DFT results

WAl5 [P6322], (10-11) surface, outer planes as cut: Al/Al/Al/Al at depths of 0.0/0.3/0.6/0.9 Å, number 2 by rising energy of 2 such terminations, which differ deeper down
functional: optB88-vdW//rev-vdW-DF2
remark: not checked against measurements
work function Φ: 4.73 eV

ligand redistribution SiCl4(g) + AlH3(g) → SiHCl3(g) + AlH2Cl(g)
functional: CCSD(T)//ωB97X-D3(BJ)
remark: not checked against measurements
298 K enthalpy of the transition structure for elementary step 2 of 2 on the singlet PES relative to infinitely separated reactants: 11.6 kJ mol⁻¹

bare molybdenum(110), reaction Ru(PhEt)(Et-chd) → C16H21Ru* + H* (by C-H scission; Ru(PhEt)(Et-chd) = (1-ethyl-1,4-cyclohexadiene)(ethylbenzene)ruthenium), lateral cell area: 1.12 nm²
functional: RPBE//r²SCAN+rVV10
remark: not checked against measurements
reaction energy from the separated reactants to the adsorbed products: -1.44 eV

isolated neutral Si–K atom pair, μ < 0 if K is δ−, lowest-energy electronic solution found
functional: scalar-relativistic r²SCAN
μ(R = 0.45 Å): 1.24 D
μ(R = 0.5 Å): 1.34 D
μ(R = 0.6 Å): 1.83 D
μ(R = 0.7 Å): 2.20 D
μ(R = 0.8 Å): 4.23 D
μ(R = 0.9 Å): 4.12 D

polar orthorhombic (Pca21) ZrO2 with Nb on 3.12% of the cation sites and N on 1.56% of the anion sites, stress-free, one quasi-random Zr31NbO63N cell
functional: r²SCAN+rVV10
average effective coordination number of Nb: 6.2
average first-shell bond length of Nb: 2.053 Å
average effective coordination number of Zr: 6.7
average first-shell bond length of Zr: 2.147 Å
average effective coordination number of O: 3.4
average first-shell bond length of O: 2.143 Å

organosilicate glass (SiCOH) with CH3/Si = 1 (Si22C22O33H66 model), one H2 molecule, most stable location in one simulation box, center-to-nearest-atom distance in undisturbed glass: 2.37 Å, shortest H···H contact: 2.50 Å
functional: rev-vdW-DF2 on r²SCAN+rVV10 geometries
remark: not checked against measurements; the glass is a bond-switching model
solution energy (relative to the free gas, negative if bound): -0.10 eV

wurtzite-phase Al0.67Sc0.33N (0001) layer between two grounded Rh-terminated RhAl (001) contacts, film thickness: 8 cation planes, alloy order: zigzag minority-cation chains, electrodes: CsCl-type RhAl strained to the film, interfaces: abrupt, single domain
functional: PBEsol with a finer k-mesh on r²SCAN+rVV10 geometries
remark: the same calculation in r2SCAN+rVV10 missed its lab check; the electrode is strained by up to 5.3%; includes any change in the interface's bonding
ferroelectric modulation of the electron barrier height (polarisation away from minus towards the electrode): 0.84 eV

gas-phase dissociative electron attachment e⁻ + Sn(nBu)Cl3 → SnCl3 + nBu⁻
functional: PBE0-D3(BJ)//ωB97X-D3(BJ)
remark: not checked against measurements
thermodynamic threshold (T = 0 K): 2.90 eV

amorphous InGaZnO4 with a low mass density of 5.53 g cm⁻³, O atom (bonded to 2 In and 1 Zn; 3.84 Å from the defect) at an O vacancy holding two H (charge +2; as one H on metal and a hydroxyl; the missing O was bonded to 2 In, 1 Ga and 1 Zn; nearest metals Ga at 1.7 Å, Zn at 2.0 Å, In at 2.6 Å, In at 2.9 Å and Ga at 3.1 Å)
functional: HSE06 on r²SCAN geometries
remark: such values missed their lab check; a learned potential made the glass
¹⁷O quadrupole coupling C_Q (eQV_zz/h): 3.83 MHz

Al [Fm-3m], randomly placed interstitial H atoms, 5.8 per 100 lattice sites
functional: DFT (PBEsol)
Fermi-level DOS per atom: 0.38 states/(eV atom)

N at the asymmetric 35.4° grain boundary (1 -4 1)/(-11 -4 5) (Σ27) in L12 Al3Sc, lowest arrangement found, 1.88 solute atoms per nm²
functional: LAK + Landauer transport
remark: the same calculation in r2SCAN missed its lab check on pure metals' clean boundaries; the solute changed the boundary's structure; a lower structure may exist
excess specific resistance relative to the clean boundary: 0.126 fΩ m²
specific resistance (resistance × area): 1.91 fΩ m²
mean electron reflectance with the (1 -4 1) grain as the incident side: 52.6 %
mean electron reflectance with the (-11 -4 5) grain as the incident side: 51.5 %
ballistic Landauer conductance per unit area: 0.2729 ×10¹⁵ S/m²

ZrH⁺ + F + 2e⁻ channel in electron ionization of gaseous ZrHF
functional: r²SCAN-D4//ωB97X-D3(BJ)
remark: not checked against measurements
thermodynamic threshold (T = 0 K): 13.49 eV